| compound | space group | method | mean distance from V to its 3 nearest neighbours [Å] | mean distance from Cr to its 3 nearest neighbours [Å] |
|---|---|---|---|---|
| C6Cr3Nb2VW2 | Pm, monoclinic | r2SCAN | 2.058 | 1.972 |